Calculations on a (100) film of TiNbO4 (about 10 Å thick ({110} on the underlying tetragonal axes), with Se for the outermost O) with AM05 yield a work function of 5.1 eV.

With PBEsol, we obtain for the (110) tetragonal CrCo surface (space group P4/mmm, no. 123) (5.2 Å thin film) (remark: doubtful) a work function of 4.7 eV.

With PBE+D3(BJ), we obtain for a 2D sheet of monoclinic Mo2ReS3Se3 (space group Cm, no. 8) (1L) (remark: doubtful) a work function of 4.0 eV.

With r2SCAN+D4, we obtain for the (11-20) AlN surface (4.7 Å thin film) an ionization potential of 5.5 eV. In the lab, AlN (P63mc) shows an ionisation energy of 9.5 eV (air-exposed epitaxial film, unchanged after sputter and anneal, synchrotron ARUPS).